{"compound": "wurtz-stannite AgCd₂GaS₄(120)", "method": "r2SCAN+rVV10", "surface energy γ [J/m2]": 0.52}
{"compound": "AsSeS(51-1)", "space_group": "C2/m", "method": "r2SCAN+rVV10", "surface energy γ [J/m2]": 0.25}
{"compound": "ordered BeGeAs₁.₅P₀.₅(30-1)", "space_group": "C2", "method": "r²SCAN", "surface energy γ [J/m2]": 1.00}
{"compound": "ordered MgTe₀.₅Se₀.₅(101)", "space_group": "P-4m2", "method": "r²SCAN", "surface energy γ [J/m2]": 0.52}
{"compound": "ordered ZnSiAs₀.₅P₁.₅(30-1)", "space_group": "C2", "method": "r²SCAN", "surface energy γ [J/m2]": 0.95}
{"compound": "Ta₃Se₂(001)", "space_group": "I4/mmm", "method": "r2SCAN+rVV10", "surface energy γ [J/m2]": 0.25}
{"compound": "ZrMn₄Ni₁₅(001)", "space_group": "P4/mmm", "method": "r²SCAN", "surface energy γ [J/m2]": 2.20}
{"compound": "WMn2B4", "space_group": "Immm", "system": "(015) surface", "method": "r²SCAN", "surface energy γ [J/m2]": 2.13}
{"compound": "Fe7Ni3", "space_group": "C2/m", "system": "(310) surface", "method": "r²SCAN", "surface energy γ [J/m2]": 2.48}
{"compound": "Pb3CdSe4", "space_group": "Pm-3m", "system": "(310) surface", "method": "r2SCAN+rVV10", "surface energy γ [J/m2]": 0.40}
{"compound": "CaAgBi(11-20)", "space_group": "P6₃mc", "method": "r²SCAN", "surface energy γ [J/m2]": 0.70}
{"compound": "KAg9Al2", "space_group": "I41/amd", "system": "(310) surface", "method": "r²SCAN", "surface energy γ [J/m2]": 0.82}